DFT results

crystal, case, functional, remark, energy change on moving the solute from a substitutional site in bulk Ir to the segregation site [eV]
Al solute atom at the [001] symmetric tilt Σ5 (310) grain boundary in face-centred cubic Ir, "replacing iridium 1.8 Å from the grain-boundary plane, one solute atom for every 0.94 nm²", r2SCAN, this method missed its lab check, -0.18